formula & method & remark & log10 of an upper bound on the high-pressure rate constant in s⁻¹ (200 °C) & log10 of an upper bound on the high-pressure rate constant in s⁻¹ (300 °C) & log10 of an upper bound on the high-pressure rate constant in s⁻¹ (400 °C) \\
\hline
gas-phase reaction WCl5(OH) → WCl5 + OH & a collision-limit estimate on ωB97M-V//PBE0-D3(BJ) & not checked against measurements; spin-orbit coupling is treated only roughly & -10.9 & -6.0 & -2.5 \\
gas-phase reaction HfCl4(OH2) → HfCl4 + H2O & a collision-limit estimate on r2SCAN-D4//PBE0-D3(BJ) & not checked against measurements & 9.6 & 10.7 & 11.5 \\
the gas-phase reaction Mg(NHMe)2 → Mg(NHMe) + NHMe & a collision-limit estimate on PBE0-D3(BJ) & not checked against measurements & -13.0 & -7.4 & -3.5 \\
gas-phase reaction ScCl2(OiPr) → ScCl2 + OiPr & a collision-limit estimate on PBE0-D3(BJ) & not checked against measurements & -34.4 & -25.1 & -18.6 \\